Simulation summary

According to r2SCAN+rVV10//rev-vdW-DF2, Rh(CH2CHCH2)3* + O* → Rh(CH2CHCH2)2* + CH2CHCH2O* on Rh(111) (10.2 O/nm² precoverage) (slab area 1.57 × 10⁻¹⁴ cm² per cell) (remark: the same calculation in rev-vdW-DF2 missed its lab check on clean surfaces' barriers; only an estimate, as no saddle converged; the slab's lower magnetic state isn't used; the clean surface's cell may differ in width; the clean surface's value is doubtful; it binds differently on the clean surface) has a change in transition-state energy from the clean surface, with both energies relative to the gas of 1.63 eV. At the r2SCAN+rVV10 level, the band of the bend of OH bonded to two Al (the 3rd highest in wavenumber of 3 such; one mode per cell) at the reacting site before the step O-H* + MoCl5 → O-MoCl4* + HCl on hydroxylated α-Al2O3(0001) surface with 15.3 bridging OH groups per nm² (computational cell 1.4 nm² in area) (remark: not checked against measurements; less sure, as it couples to atoms that were held) shows an infrared intensity I_⊥ (per cell, field perpendicular to the surface plane) of 3.4 km/mol. At the HSE06 (relaxed in HSE06) level, an O vacancy in amorphous InGaZnO4 (168-atom sample no. 8, Fermi level at the conduction band minimum, against ½O2) (remark: a learned potential made the glass; not checked against measurements; corrected for the glass's own relaxation; a lower path may be missing) shows a combined formation (lowest) and long-range migration energy, E_f + E_b, in the +2 charge state of 3.70 eV. At the r2SCAN+rVV10//rev-vdW-DF2 level, CH3CHCH2(a) → CH3CHCH(a) + H(a) on the Ni(111) facet (remark: the same calculation in rev-vdW-DF2 missed its lab check) shows an activation energy from the adsorbed reactant of 0.59 eV and an apparent activation energy relative to the gas-phase reactant of -0.73 eV. According to r2SCAN+rVV10, H2O adsorbed on amorphous SiO2 with 4.1 F per nm² (coverage 0.69 per nm², intact) (remark: not checked against measurements; one small patch, and a learned potential made the glass; the surface is metastable, as it has a lower form) has a binding energy to the surface (negative if bound) of -0.38 eV. At the HSE06 level, Mg substituting for In, with extra H, close to the interface of amorphous Al2O3 with bixbyite-type In2O3(001) (site in bixbyite In2O3, depth 3.8 Å, origin at interface 1) (remark: one site in one model; the passivant doesn't stay bonded at the defect; not checked against measurements) shows a binding energy (positive if bound) relative to interstitial H 7.3 Å into the bixbyite In2O3 (Fermi level at the VBM of bixbyite In2O3) of -0.05 eV. According to HSE06 on r2SCAN+rVV10 geometries, La,Sc-codoped polar orthorhombic (Pca2_1) Hf0.5Zr0.5O2 with La on 6.25% and Sc on 6.25% of the cation sites and compensating vacancies on 3.12% of the O sites (zero stress, one Hf14Zr14La2Sc2O62 SQS supercell, coherent switching, oxygen moving across the cation planes, Pbcm pathway) (remark: not checked against measurements; the polar phase is strongly distorted) has a transition-state energy for polarization switching, relative to the initial polar state of 168.4 meV per formula unit. At the RPBE//rev-vdW-DF2 level, Co(acac) adsorbed on Si-terminated CoSi2(111) (acac: acetylacetonate) (remark: the same calculation in rev-vdW-DF2 missed its lab check) shows a formation energy referenced to solid Co and gas-phase CH4, H2O and H2 of 6.06 eV. According to scalar-relativistic r2SCAN, an isolated neutral Y–Rh atom pair (lowest-energy spin-unrestricted solution found) has a ⟨S²⟩ value at R = 0.7 Å of 2.01, a ⟨S²⟩ value at R = 0.8 Å of 0.00, a ⟨S²⟩ value at R = 0.9 Å of 0.00, a ⟨S²⟩ value at R = 1 Å of 0.00, a ⟨S²⟩ value at R = 1.1 Å of 0.00 and a ⟨S²⟩ value at R = 1.2 Å of 0.00. According to RPBE//rev-vdW-DF2, the reaction CH2C(C)O* → CH2CO* + C* on Ru(10-15) (remark: not checked against measurements) has an energy change of the surface reaction, each species adsorbed on its own of 0.72 eV. At the PBEsol on rescaled r2SCAN geometries level, ScAl (Pm-3m) shows an E_f of -0.46 eV per atom. At the r2SCAN+rVV10 level, a reconstructed, F-bearing fluorinated wurtzite ZnO(10-10) surface with 1.5 HF/nm² adsorbed (periodic surface cell, 1.34 nm² in area) (remark: a rebuilt layer, which a real surface needn't reach) shows a change in the vacuum level from the unmodified surface, with potentials aligned deep in the slab of -0.28 eV. According to transition-state theory on HSE06-D3(BJ)//r2SCAN+rVV10, tricarbonyl(trimethylenemethane)ruthenium adsorbed on a full inhibitor layer of methanesulfonic acid (bound by MeSO3H + NH2* → CH3SO3* + NH3; 3.4 per nm²), less one molecule per cell, on amorphous Si3N4 surface with 4.3 NH2 nm⁻² and 4.3 NH nm⁻² (1.16 nm² of surface per supercell) (remark: not checked against measurements; one patch of a glass that a learned potential made; the slab has a lower form; with estimated vibrations) has an activation energy for molecular desorption from the Arrhenius equation at 250 °C of 0.60 eV, a log10[k_des,mol (s⁻¹)] at 150 °C of 10.4, a log10[k_des,mol (s⁻¹)] at 250 °C of 11.8 and a log10[k_des,mol (s⁻¹)] at 350 °C of 12.7. At the HSE06 on r2SCAN+rVV10 geometries level, HfO2:Al (Pca2₁, 6.25% cation-site substitution, 1.56% of O sites vacant for charge balance) ((111) thin film, in-plane biaxial strain +1%, one Hf30Al2O63 quasirandom supercell, homogeneous ferroelectric switching along the polar/spacer layer-exchange path) shows a computed VBM–CBM gap (at the transition state) of 5.41 eV. At the r2SCAN level, an In atom (bonded to 5 O at 2.07 to 2.13 Å) in amorphous indium gallium zinc oxide with an atomic ratio of In:Ga:Zn = 2:1:2 (no defects, quench #4) (remark: such values missed their lab check, which had only other elements; a learned potential made the glass) shows an indium-115 quadrupolar coupling C_Q of 207 MHz and an EFG asymmetry parameter η of 0.17. At the r2SCAN level, C-doped GaAs (F-43m, 6.25% of As sites substituted, 1.4×10²¹ cm⁻³) (periodically repeated neutral dopants, lattice constants fixed at the undoped r2SCAN values) (remark: not checked against measurements) shows a computed ΔE_g from dopant-induced strain only of 0.292 eV.